formula & system & theory & remark & result \\
\hline
cyclo[CH(SiCl)CHCHCHCH] adsorbate on the Ni-terminated δ-Ni$_2$Si(100) facet (axes b < a < c) & - & rev-vdW-DF2 & some starts fell apart, so it may be short-lived & smallest bond length between Si of the adsorbate and Ni of the surface 2.33 angstrom; shortest bond from adsorbate Si to surface Si 2.65 angstrom; smallest bond length between C of the adsorbate and Ni of the surface 2.09 angstrom; Cl-Si bond length of the adsorbed species 2.17 angstrom; Si-C bond length of the adsorbed species 1.99 angstrom; maximum C-C bond length within the adsorbate 1.52 angstrom \\
SiH$_4$ on clean NiSi(010) (Pnma setting, b the shortest axis) & coverage 0.89 per nm², intact & vdW-DF2 & the thin slab distorts; the surface is metastable, as it has a lower form; at best metastable, as a reacted form is lower in r2SCAN+rVV10 & shortest Si_ads–Ni_surf bond distance 2.41 angstrom \\
clean NiAl(110) with adsorbed SiH$_2$Cl$_2$ & coverage 1.08 per nm², intact & rev-vdW-DF2 & partly dissociated, with a bond stretched by over 18% & shortest Si_ads–Ni_surf bond distance 2.27 angstrom \\